First-principles data

ordered Mg₀.₅Zn₀.₅O [Pna2₁, orthorhombic] by r2SCAN => shear modulus G 46 GPa, Young's modulus 124 GPa
LiLa₃Ta₂O₈F₄ [I4₁/a, tetragonal] by r2SCAN => shear modulus G 30 GPa, Young's modulus 82 GPa
NbO₂Cl [P4/n, tetragonal] by r2SCAN => shear modulus G 12 GPa, Young's modulus 33 GPa
CdAlSbSe [R3m] by r2SCAN+rVV10 => shear modulus G 23 GPa, Young's modulus 61 GPa